Crystal & Case & Functional & Remark & O 1s core-level binding energy shift relative to the O average in the defect-free film [eV] \\
\hline
a-InGaZnO4 model prepared by cooling at 3 K/ps & O atom (neighbours In at 2.05 Å (which has 5 O), In at 2.06 Å (4 O), In at 2.17 Å (5 O); 3.0 Å from the defect) at an O vacancy (charge +2; the missing O was bonded to 2 In, 1 Ga and 1 Zn; nearest metals In at 2.4 Å, In at 2.5 Å, Zn at 2.5 Å, Ga at 2.9 Å and Ga at 3.4 Å) & LAK ΔSCF on r2SCAN geometries & not checked against measurements; a learned potential made the glass; without the cell's charged background, about 0.2 eV higher per unit of positive charge & 0.14 \\